DFT results

Formula  Space group  Method  Remark  N(E) within ~0.2 eV of E_F [states/eV per atom]
Sc₂OsNi  P4/mmm, #123  BEEF-vdW  doubtful  0.386